NaInSe2 [I-42d] by DFT-HSE06 => computed Eg^dir 2.34 eV